Simulation summary

With binary-encounter-Bethe (BEB) theory on Hartree-Fock orbitals with an ωB97M-V threshold, we obtain for gaseous Al(CH2Ph)Cl2 (name: (benzyl)dichloroaluminium) (remark: not checked against measurements) a total electron-impact ionization cross section at 10 eV of 0.361 Å², a total electron-impact ionization cross section at 12 eV of 1.10 Å², a total electron-impact ionization cross section at 15 eV of 3.31 Å², a total electron-impact ionization cross section at 20 eV of 8.50 Å², a total electron-impact ionization cross section at 30 eV of 15.9 Å² and a total electron-impact ionization cross section at 50 eV of 22.0 Å².
Calculations on gaseous SbHMe (name: hydrido(methyl)antimony) with binary-encounter-Bethe (BEB) theory on Hartree-Fock orbitals with an ωB97M-V threshold (remark: not checked against measurements) yield a total electron-impact ionization cross section at 10 eV of 0.441 Å², a total electron-impact ionization cross section at 12 eV of 1.23 Å², a total electron-impact ionization cross section at 15 eV of 2.52 Å², a total electron-impact ionization cross section at 20 eV of 4.53 Å², a total electron-impact ionization cross section at 30 eV of 7.00 Å² and a total electron-impact ionization cross section at 50 eV of 8.42 Å².
With binary-encounter-Bethe (BEB) theory on Hartree-Fock orbitals with an ωB97M-V threshold, we obtain for gaseous MoO(OH)2 (name: dihydroxooxomolybdenum) (remark: not checked against measurements; Hartree-Fock's electronic state may differ from DFT's; a ground state's spin is unsure) a total electron-impact ionization cross section at 10 eV of 0.0913 Å², a total electron-impact ionization cross section at 12 eV of 0.265 Å², a total electron-impact ionization cross section at 15 eV of 0.778 Å², a total electron-impact ionization cross section at 20 eV of 2.48 Å², a total electron-impact ionization cross section at 30 eV of 5.24 Å² and a total electron-impact ionization cross section at 50 eV of 7.80 Å².
With binary-encounter-Bethe (BEB) theory on Hartree-Fock orbitals with an ωB97M-V threshold, we obtain for gaseous NiF (name: nickel monofluoride) (remark: not checked against measurements; Hartree-Fock's electronic state may differ from DFT's) a total electron-impact ionization cross section at 10 eV of 0.0697 Å², a total electron-impact ionization cross section at 12 eV of 0.288 Å², a total electron-impact ionization cross section at 15 eV of 0.591 Å², a total electron-impact ionization cross section at 20 eV of 1.30 Å², a total electron-impact ionization cross section at 30 eV of 2.47 Å² and a total electron-impact ionization cross section at 50 eV of 3.55 Å².
Calculations on gaseous FeI(CO)2 (name: dicarbonyliodoiron) with binary-encounter-Bethe (BEB) theory on Hartree-Fock orbitals with an ωB97M-V threshold (remark: not checked against measurements; Hartree-Fock's electronic state may differ from DFT's) yield a total electron-impact ionization cross section at 10 eV of 0.301 Å², a total electron-impact ionization cross section at 12 eV of 1.50 Å², a total electron-impact ionization cross section at 15 eV of 3.27 Å², a total electron-impact ionization cross section at 20 eV of 5.64 Å², a total electron-impact ionization cross section at 30 eV of 9.34 Å² and a total electron-impact ionization cross section at 50 eV of 12.3 Å².
Calculations on gaseous Pd(O2CH) (name: (formato)palladium) with binary-encounter-Bethe (BEB) theory on Hartree-Fock orbitals with an ωB97M-V threshold (remark: not checked against measurements; Hartree-Fock's electronic state may differ from DFT's) yield a total electron-impact ionization cross section at 10 eV of 0.0191 Å², a total electron-impact ionization cross section at 12 eV of 0.185 Å², a total electron-impact ionization cross section at 15 eV of 1.09 Å², a total electron-impact ionization cross section at 20 eV of 2.98 Å², a total electron-impact ionization cross section at 30 eV of 5.97 Å² and a total electron-impact ionization cross section at 50 eV of 8.75 Å².
With binary-encounter-Bethe (BEB) theory on Hartree-Fock orbitals with an ωB97M-V threshold, we obtain for gaseous AlH3(OMe2) (name: (dimethyl ether)trihydridoaluminium) (remark: not checked against measurements) a total electron-impact ionization cross section at 10 eV of 0.0299 Å², a total electron-impact ionization cross section at 12 eV of 0.871 Å², a total electron-impact ionization cross section at 15 eV of 2.16 Å², a total electron-impact ionization cross section at 20 eV of 4.59 Å², a total electron-impact ionization cross section at 30 eV of 8.19 Å² and a total electron-impact ionization cross section at 50 eV of 10.9 Å².
With binary-encounter-Bethe (BEB) theory on Hartree-Fock orbitals with an ωB97M-V threshold, we obtain for gaseous GeEtCl (name: chloro(ethyl)germanium) (remark: not checked against measurements) a total electron-impact ionization cross section at 10 eV of 0.272 Å², a total electron-impact ionization cross section at 12 eV of 0.733 Å², a total electron-impact ionization cross section at 15 eV of 2.21 Å², a total electron-impact ionization cross section at 20 eV of 5.11 Å², a total electron-impact ionization cross section at 30 eV of 9.02 Å² and a total electron-impact ionization cross section at 50 eV of 11.9 Å².
With binary-encounter-Bethe (BEB) theory on Hartree-Fock orbitals with an ωB97M-V threshold, we obtain for gaseous TeH(OEt) (name: ethoxohydridotellurium) (remark: not checked against measurements) a total electron-impact ionization cross section at 10 eV of 0.432 Å², a total electron-impact ionization cross section at 12 eV of 1.04 Å², a total electron-impact ionization cross section at 15 eV of 2.35 Å², a total electron-impact ionization cross section at 20 eV of 4.92 Å², a total electron-impact ionization cross section at 30 eV of 8.58 Å² and a total electron-impact ionization cross section at 50 eV of 11.4 Å².
With binary-encounter-Bethe (BEB) theory on Hartree-Fock orbitals with an ωB97M-V threshold, we obtain for gaseous AlCl2(NiPr2) (name: dichloro(diisopropylamido)aluminium) (remark: not checked against measurements) a total electron-impact ionization cross section at 10 eV of 0.251 Å², a total electron-impact ionization cross section at 12 eV of 0.577 Å², a total electron-impact ionization cross section at 15 eV of 2.54 Å², a total electron-impact ionization cross section at 20 eV of 8.43 Å², a total electron-impact ionization cross section at 30 eV of 17.1 Å² and a total electron-impact ionization cross section at 50 eV of 24.4 Å².
With binary-encounter-Bethe (BEB) theory on Hartree-Fock orbitals with an ωB97M-V threshold, we obtain for gaseous ZnMe(hmds) (name: (bis(trimethylsilyl)amido)(methyl)zinc) (remark: not checked against measurements) a total electron-impact ionization cross section at 10 eV of 0.278 Å², a total electron-impact ionization cross section at 12 eV of 0.953 Å², a total electron-impact ionization cross section at 15 eV of 3.39 Å², a total electron-impact ionization cross section at 20 eV of 10.6 Å², a total electron-impact ionization cross section at 30 eV of 20.7 Å² and a total electron-impact ionization cross section at 50 eV of 29.1 Å².
With binary-encounter-Bethe (BEB) theory on Hartree-Fock orbitals with an ωB97M-V threshold, we obtain for gaseous ReH2 (name: rhenium dihydride) (remark: not checked against measurements; Hartree-Fock's electronic state may differ from DFT's; a ground state's spin is unsure) a total electron-impact ionization cross section at 10 eV of 0.116 Å², a total electron-impact ionization cross section at 12 eV of 0.521 Å², a total electron-impact ionization cross section at 15 eV of 1.59 Å², a total electron-impact ionization cross section at 20 eV of 3.30 Å², a total electron-impact ionization cross section at 30 eV of 5.21 Å² and a total electron-impact ionization cross section at 50 eV of 6.34 Å².
Calculations on gaseous GaI3 (name: gallium triiodide) with binary-encounter-Bethe (BEB) theory on Hartree-Fock orbitals with an ωB97M-V threshold (remark: not checked against measurements) yield a total electron-impact ionization cross section at 10 eV of 0.0708 Å², a total electron-impact ionization cross section at 12 eV of 1.55 Å², a total electron-impact ionization cross section at 15 eV of 5.09 Å², a total electron-impact ionization cross section at 20 eV of 9.79 Å², a total electron-impact ionization cross section at 30 eV of 14.8 Å² and a total electron-impact ionization cross section at 50 eV of 17.6 Å².
With binary-encounter-Bethe (BEB) theory on Hartree-Fock orbitals with an ωB97M-V threshold, we obtain for gaseous WO2Br (name: bromodioxotungsten) (remark: not checked against measurements; Hartree-Fock's electronic state may differ from DFT's) a total electron-impact ionization cross section at 10 eV of 0.00236 Å², a total electron-impact ionization cross section at 12 eV of 0.127 Å², a total electron-impact ionization cross section at 15 eV of 0.915 Å², a total electron-impact ionization cross section at 20 eV of 3.12 Å², a total electron-impact ionization cross section at 30 eV of 6.26 Å² and a total electron-impact ionization cross section at 50 eV of 8.95 Å².
Calculations on gaseous Pt(CO)2(OH2) (name: aquadicarbonylplatinum) with binary-encounter-Bethe (BEB) theory on Hartree-Fock orbitals with an ωB97M-V threshold (remark: not checked against measurements; Hartree-Fock's electronic state may differ from DFT's) yield a total electron-impact ionization cross section at 10 eV of 0.211 Å², a total electron-impact ionization cross section at 12 eV of 0.970 Å², a total electron-impact ionization cross section at 15 eV of 2.28 Å², a total electron-impact ionization cross section at 20 eV of 4.59 Å², a total electron-impact ionization cross section at 30 eV of 8.75 Å² and a total electron-impact ionization cross section at 50 eV of 12.5 Å².
Calculations on gaseous NMe2Pr (name: N,N-dimethylpropylamine) with binary-encounter-Bethe (BEB) theory on Hartree-Fock orbitals with an ωB97M-V threshold (remark: not checked against measurements) yield a total electron-impact ionization cross section at 10 eV of 0.296 Å², a total electron-impact ionization cross section at 12 eV of 0.632 Å², a total electron-impact ionization cross section at 15 eV of 1.73 Å², a total electron-impact ionization cross section at 20 eV of 5.05 Å², a total electron-impact ionization cross section at 30 eV of 10.3 Å² and a total electron-impact ionization cross section at 50 eV of 14.8 Å².